| Formula | Space group | System | Theory | Absolute RPA energy difference from the half-Heusler structure [meV atom⁻¹] |
|---|---|---|---|---|
| CdNaAs | #189 | - | derived from the RPA on a second structure type (on r2SCAN's orbitals) | 13 |
| SrKAs | #129 | type: half-Heusler | derived from the RPA on a second structure type (on r2SCAN's orbitals) | 25 |